{"compound": "triclinic MgNi2O4", "space_group": "P-1", "method": "r²SCAN+U", "Neel temperature [K]": 27, "magnetic transition temperature from mean-field theory (MFT) [K]": 55, "Weiss temperature [K]": 16, "magnon energy bandwidth [meV]": 33, "maximum magnon velocity [km/s]": 2.7, "min. magnon speed [km/s]": 0.65}